| Formula | Space group | Method | Volume-normalised absorption cross-section of a small spherical particle in water over 400–700 nm [μm²/μm³] | Volume-normalised absorption cross-section of a small spherical particle in water over 700–1350 nm [μm²/μm³] |
|---|---|---|---|---|
| AgAu2Ba2 | #127 | DFT (r2SCAN) | 33 | 8.2 |